Calculated properties

GLLB-SC gives a 2D slab of Ge2 In1 S5 Sb1 (ε_biax = +2.4% in plane) (remark: doubtful) a hole mass (harmonic mean over directions) of 0.825 m_e.
optB88-vdW gives MgFBr (P63/mmc) a hole mass (harmonic mean over directions) of 1.713 m_e.
DFT (PBE) gives MgZn4S3Se2 (R3m) a hole mass (harmonic mean over directions) of 0.386 m_e.
DFT (r2SCAN) predicts that cubic HfO2 has a hole mass (harmonic mean over directions) of 0.710 m_e.
DFT (PBEsol) predicts that Br3 Ca1 Cs1 (No. 194) has a hole mass (harmonic mean over directions) of 1.559 m_e.
DFT (PBEsol) predicts that Bi2 Ge2 Te5 (No. 8) (under biaxial strain of +2% in the (010) plane) has a hole mass (harmonic mean over directions) of 0.308 m_e, an energy relative to the unstrained cell of 5.346 meV/atom and a mean in-plane stress, positive in tension of 1.333 GPa.
DFT (r2SCAN) gives Al1 In2 N4 Sc1 (No. 82) (remark: doubtful) a hole mass (harmonic mean over directions) of 3.714 m_e.
DFT (r2SCAN) gives Br1 Cl1 Li6 O2 (No. 123) (under biaxial strain of +2% in the (001) plane) (remark: doubtful) a hole mass (harmonic mean over directions) of 1.206 m_e.
DFT (r2SCAN) predicts that Mg4HfSiO8 (C2/m) (at 8 GPa) (remark: doubtful) has a hole mass (harmonic mean over directions) of 3.231 m_e.
DFT (PBEsol) gives O6 Th1 Zr2 (No. 162) a hole mass (harmonic mean over directions) of 1.375 m_e, a shear modulus (Hill average) of 69.01 GPa, a Young's modulus (Hill average) of 182.2 GPa, a highest zone-centre vibration of the computed cell of 686.7 cm⁻¹, a Poisson's ratio (Hill average) of 0.320 and a longitudinal speed of sound in a polycrystal of 6.241 km/s.
DFT (LDA) predicts that Hf4SO7 (P1) (remark: doubtful) has a hole mass (harmonic mean over directions) of 1.624 m_e.
GLLB-SC gives S1 Sb2 Se1 Te1 (No. 160) (under biaxial strain of +1.5% in the (0001) plane) (remark: doubtful) a hole mass (harmonic mean over directions) of 0.211 m_e.